Simulation summary

crystal, space group, method, mixing energy relative to Bi2SSe2 and Sb2SSe2 in the R-3m structure [meV atom⁻¹], Hill-averaged shear modulus G_H [GPa], Hill Young's modulus E_H [GPa], Voigt-Reuss-Hill Poisson ratio ν_VRH
BiSbSSe2, P2/m, DFT-LDA, 1.796, 28.17, 70.08, 0.244